Calculations on a neutral Hf vacancy in HfIr4Al3 (space group P4/mmm) (32-atom cell) with r²SCAN+SOC yield a density of states within about 0.4 eV of the Fermi level of 0.283 states/eV per atom.
Calculations on a neutral Cu vacancy in KCuF3 (space group Pm-3m) (40-atom cell) with rev-vdW-DF2 yield a density of states within about 0.4 eV of the Fermi level of 0.303 states/eV per atom.
Calculations on substitutional Sr on the Ca site (SrCa) in Ca2IrSn8 (space group No. 123) (1 in 8) with HSE06 hybrid DFT yield a density of states within about 0.4 eV of the Fermi level of 0.320 states/eV per atom.
Calculations on Sr4Zn (space group I4/mmm) with r2SCAN meta-GGA yield a density of states within about 0.4 eV of the Fermi level of 1.036 states/eV per atom, a shear modulus (Hill average) of 10.20 GPa, a Young's modulus (Hill average) of 25.21 GPa, an elastic constant C11 of 35.65 GPa, an elastic constant C12 of 1.69 GPa and an elastic constant C13 of 9.87 GPa.
With r2SCAN meta-GGA, we obtain for a neutral missing vanadium atom (Va_V) (site 1 of 2) in V5RhSi2 (space group No. 115) (32-atom cell) a density of states within about 0.4 eV of the Fermi level of 0.737 states/eV per atom.
With DFT (PBEsol), we obtain for a neutral native Sb interstitial (Sb_i) in La2Pd4AuSb3 (space group No. 115) (30-atom cell) a density of states within about 0.4 eV of the Fermi level of 0.457 states/eV per atom.
Calculations on Mn3Ir2Pt10Ga (space group No. 25) (far pair) with r2SCAN meta-GGA yield a density of states within about 0.4 eV of the Fermi level of 0.701 states/eV per atom, a spin polarisation near the Fermi level of 24.52 %, a net spin moment of the cell of 12.58 μB, a largest spin moment on one atom of 4.058 μB and an interaction energy of the pair (negative for attraction) of 0.116 eV.
Calculations on CaMgZn2Al2 (space group No. 164) with HSE06 hybrid DFT yield a density of states within about 0.4 eV of the Fermi level of 0.320 states/eV per atom.
With rSCAN, we obtain for CoNi2Si3 (space group No. 11) a density of states within about 0.4 eV of the Fermi level of 0.245 states/eV per atom.
With LDA (VWN), we obtain for substitutional Ir on the Co site (Ir_Co) in V6RuCo (space group No. 200) (1 in 4) a density of states within about 0.4 eV of the Fermi level of 0.919 states/eV per atom.
Calculations on substitutional Co on the Fe site (CoFe) in Fe3GaSi2 (space group No. 191) (16.7% Co) with HSE06 hybrid DFT yield a density of states within about 0.4 eV of the Fermi level of 0.256 states/eV per atom, a spin polarisation near the Fermi level of -11.44 %, a net spin moment of the cell of 10.53 μB and a largest spin moment on one atom of 2.451 μB.
With DFT (PBEsol), we obtain for Co5Rh2Ni (space group No. 8) a density of states within about 0.4 eV of the Fermi level of 1.287 states/eV per atom, a spin polarisation near the Fermi level of -36.56 % and a largest spin moment on one atom of 1.803 μB.
Calculations on a neutral B interstitial defect (B_i) in Zr2PdAu3 (space group No. 99) (24-atom cell) with WC yield a density of states within about 0.4 eV of the Fermi level of 0.448 states/eV per atom.
With r2SCAN meta-GGA, we obtain for a neutral missing Bi atom (VBi) in Ti4CoBi2 (space group No. 15) (28-atom cell) a density of states within about 0.4 eV of the Fermi level of 1.022 states/eV per atom.
Calculations on Co3Pt2Cu3 (space group Pmmm) with GAM yield a density of states within about 0.4 eV of the Fermi level of 1.094 states/eV per atom, a spin polarisation near the Fermi level of -78.23 % and a largest spin moment on one atom of 1.965 μB.
Calculations on substitutional Ag on the vanadium site (Ag_V) in rutile vanadium(IV) oxide (1 in 8) with DFT (PBEsol) yield a density of states within about 0.4 eV of the Fermi level of 0.411 states/eV per atom, a spin polarisation near the Fermi level of 56.36 %, a net spin moment of the cell of 3.978 μB and a largest spin moment on one atom of 0.889 μB.
Calculations on neutral Al on the Ni site (AlNi) in NbCoNiAl (space group No. 216) (32-atom cell) with HSE06 hybrid DFT yield a density of states within about 0.4 eV of the Fermi level of 0.353 states/eV per atom, a spin polarisation near the Fermi level of 0.24 %, a net spin moment of the cell of 15.42 μB and a largest spin moment on one atom of 1.761 μB.
Calculations on a neutral missing P atom (VP) (4-fold site) in Y2Ir4CuP3 (space group No. 115) (40-atom cell) with HSE06 hybrid DFT yield a density of states within about 0.4 eV of the Fermi level of 0.245 states/eV per atom.
With DFT (PBEsol), we obtain for a neutral Ca interstitial in Ca2Cu3ZnGe4 (space group P-4m2) (30-atom cell) a density of states within about 0.4 eV of the Fermi level of 0.305 states/eV per atom.
With r²SCAN+rVV10, we obtain for Hf substituting for Ti (site 1 of 2) in SrTi4O8 (space group R-3m) (1 in 8) a density of states within about 0.4 eV of the Fermi level of 0.594 states/eV per atom.
With HSE06 hybrid DFT, we obtain for a neutral Ba vacancy in Ba4GeP (space group P4/mmm) (24-atom cell) (remark: doubtful: the average over energy may be far from the value at the Fermi level itself, and can even change the other way) a density of states within about 0.4 eV of the Fermi level of 0.426 states/eV per atom.
Calculations on Zr3TaWC5 (space group No. 160) with HSEsol yield a density of states within about 0.4 eV of the Fermi level of 0.210 states/eV per atom.
With DFT (PBEsol), we obtain for YFe2BSi (space group No. 107) (remark: doubtful: it relaxed to a cell whose proportions differ from the given one's by over 8%) a density of states within about 0.4 eV of the Fermi level of 0.843 states/eV per atom, a spin polarisation near the Fermi level of -34.45 % and a largest spin moment on one atom of 0.726 μB.
Calculations on substitutional Sr on the La site (SrLa) (6-fold site) in La3Al2 (space group No. 127) (1 in 18) with HSE06 hybrid DFT yield a density of states within about 0.4 eV of the Fermi level of 0.902 states/eV per atom.